First-principles data

At the r2SCAN meta-GGA level, orthorhombic PbZn<sub>2</sub>Cd<sub>2</sub>GeO<sub>8</sub> (Pmm2) (remark: doubtful: the cell and its end members may not have kept one structure) shows a mixing enthalpy with respect to Pmma CdZnPbO<sub>4</sub> and Pmma CdZnGeO<sub>4</sub> of 19.38 meV/atom.